Compound & Symmetry & System & Functional & Remark & top zone-centre optical mode [cm⁻¹] \\
\hline
Zr3TiSe2Te6 & P2/m & +1% biaxial strain in the (001) plane & rVV10 & without LO-TO splitting & 224 \\
SrMg$_2$Hf$_2$O$_7$ & I4/mmm & - & GGA-PBEsol & without LO-TO splitting & 791 \\
In$_3$Al$_2$Sb$_2$As$_3$ & R3m & - & SevenNet-l3i5 (machine-learned potential) & without LO-TO splitting & 342 \\
L12 TiRh$_3$ & - & +3% strain along the [111] axis, no transverse cell relaxation & GGA-PBEsol & without LO-TO splitting & 225 \\